optB88-vdW run on trigonal ordered TiS₀.₂₅Se₀.₂₅Te₁.₅ [P3m1] (remark: doubtful: it includes the strain energy of another functional's geometry) finished: formation enthalpy = -0.82 eV per atom
r2SCAN run on Sc2Ge2O5 [P-3m1] (remark: doubtful: it includes the strain energy of another functional's geometry) finished: formation enthalpy = -2.26 eV per atom
PBE run on orthorhombic BiNbTa₂O₁₀ [Amm2] finished: formation enthalpy = -2.17 eV per atom
PBE run on tetragonal CoTiNbSi₂ [I4̄m2] finished: formation enthalpy = -0.34 eV per atom
PET-MAD-S 1.6 (machine-learned potential) run on triclinic Ge₂BiSbTe₅ [P1], 33% unlike-species pairs, P1 ordering finished: formation enthalpy = -0.09 eV per atom
PBE run on trigonal ordered Sn₀.₅Ge₀.₅Se₂ [P3̄m1] (remark: doubtful: it includes the strain energy of another functional's geometry) finished: formation enthalpy = -0.18 eV per atom
MACE-MPA-0 (machine-learned potential) run on rhombohedral ScInO₃ [R3m] finished: formation enthalpy = -2.65 eV per atom
PET-MAD-S 1.6+D3(BJ) (machine-learned potential) run on monoclinic ordered Ta₀.₅Nb₀.₅P [Cc] finished: formation enthalpy = -1.11 eV per atom
PET-MAD-S 1.6 (machine-learned potential) run on HgSnSeTe [P4/mmm] finished: formation enthalpy = -0.23 eV per atom
RPBE run on AlGa5N6 [P31m] (remark: doubtful: it includes the strain energy of another functional's geometry) finished: formation enthalpy = -0.40 eV per atom
rSCAN run on Ta3NbIr4 [I4/mmm] (remark: doubtful: it includes the strain energy of another functional's geometry) finished: formation enthalpy = -0.62 eV per atom
revPBE run on hexagonal TaSiC₂ [P6₃mc] (remark: doubtful: it includes the strain energy of another functional's geometry) finished: formation enthalpy = 0.07 eV per atom